First-principles data

Sc6ZnIn (P4/mmm) by r2SCAN meta-GGA => density of electronic states at ε<sub>F</sub> 0.83 per eV per atom